{"compound": "gaseous AlMe(OMe)2", "system": "name: dimethoxo(methyl)aluminium", "method": "ωB97X-D3(BJ)", "zero-point energy [eV]": 3.280}